Simulation summary

BrCl₂K₃ (space group P6̄m2) was studied in MACE-MPA-0 (machine-learned potential), where its lowest optical-branch frequency at the BZ center (negative for an imaginary mode) equals 53.11 cm-1.

hafnium tantalum molybdenum carbide (HfTa₂MoC₄) (space group R3m) was studied in PET-MAD-S 1.6 (machine-learned potential), where its lowest optical-branch frequency at the BZ center (negative for an imaginary mode) equals 79.11 cm-1.

iron scandium oxide (FeScO₃) (space group R32) was studied in MACE-MPA-0 (machine-learned potential) (remark: not the ground state), where its lowest optical-branch frequency at the BZ center (negative for an imaginary mode) equals 129.3 cm-1.

Within PET-OMat-S (machine-learned potential), silver nickel antimonide (AgNiSb₂) (space group P3̄m1) is found to have a lowest optical-branch frequency at the BZ center (negative for an imaginary mode) of 86.03 cm-1.